Computed values

GaSc3O (Pm-3m, No. 221), S-for-O substitution, 1 in 7 by r²SCAN+D3(BJ) → DOS within ~0.4 eV of EF 0.644 states/eV per atom
alpha-titanium, Ga substitutional, 5.56% Ga by r²SCAN-L → DOS within ~0.4 eV of EF 1.203 states/eV per atom